Compound  Symmetry  System  Method  Result  experiment
wurtzite gallium arsenide  #186  -  DFT-PBE  electron effective mass 0.03 m₀  GaAs (zincblende, F-43m): electron mass 0.068 m_e (300 K)
AlCuPt₂  #119  -  DFT-PBEsol  (ρλ)_c 6.599 10⁻¹⁶ Ω m²; VRH Poisson's ratio 0.401; aggregate compressional wave velocity VP 4.367 km/s; isotropic aggregate VS 1.773 km/s; θD from elastic constants 248.8 K  -
Ga3AlAs4  P-4m2  +1% biaxial strain in the (001) plane  GFN1-xTB (tight binding)  E_strain 1.124 meV per atom; average in-plane stress (tensile positive) 0.724 GPa  -
GaIn₃N₂As₂  #160  -  DFT-PBE  crystallographic density Dx 5.850 g/cm3; ⟨dNN⟩ 2.283 Å; unit cell dimension a 3.862 Å; c 78.04 Å; average N-site bond length (4 nearest neighbors) 2.256 Å  -
α-PbF2  Pnma  -0.5% biaxial strain in the (010) plane  DFT-PBE  electron effective mass 0.83 m₀  -
GeZn6O7  C2/m  -  DFT (LDA)  electron effective mass 0.37 m₀  -
NiPtSi₂  #26  +0.8% biaxial strain in the (010) plane  DFT-PBE  atomic volume 13.9 A^3/atom  -
Hg₈S₄Te₃Se  #156  on the lattice of Cd8S4Te3Se  DFT-PBE  ⟨dNN⟩ 2.631 Å; average Hg-site bond length (4 nearest neighbors) 2.701 Å  -
zinc-blende gallium bismuthide  -  -  SCAN  atomic volume 31.5 A^3/atom  -
InB7P8  Pmm2  -  GFN1-xTB (tight binding)  density of electronic states g(E) within roughly 0.4 eV on either side of the Fermi level 0.102 states/eV per atom  -
Al₂NiRu  #123  -  PET-OMat-S (machine-learned potential)  K0 170 GPa  -
GeI₂ (germanium diiodide)  -  2D form  DFT-PBEsol  EA 3.74 eV  -